First-principles data

formula, symmetry, theory, remark, result
tetragonal TaIrCo6, P4/mmm, GGA-PBEsol, doubtful, MAE (positive for easy axis) 0.105 meV per atom; magnetocrystalline anisotropy energy density (positive for an easy axis) 1.477 MJ/m³
Hf3Zr3CoSb2, P-62m, r²SCAN, -, elastic tensor component C33 196.1 GPa; elastic tensor component C44 93.49 GPa; polycrystalline Poisson's ratio ν (Hill average) 0.248; isotropic aggregate VP 4.834 km s⁻¹; polycrystalline shear wave velocity 2.796 km s⁻¹; Debye temperature from elastic wave velocities 335.8 K